First-principles data

compound; symmetry; system; method; result
ramsdellite manganese(IV) oxide; Pnma; T/K = 300; r2SCAN+U; "median free path (heat carriers) 98 nm; median speed (heat carriers) 4.1 km/s; median lifetime (heat carriers) 20 ps"
Mg2MnTaO6; P1; -; r2SCAN+U and HSE06; static dielectric constant 18.4